Calculated properties

formula  system  theory  remark  E_seg at the most stable site vs. the same site type in bulk CuAl2 (negative if bound) [eV]
Cl substituting for Cu at the (112)[1-10] symmetric tilt grain boundary in θ-CuAl2  1.21 solute atoms per nm²  RPBE  not checked against measurements; may include another fault beside the boundary; a lower structure may exist  -1.33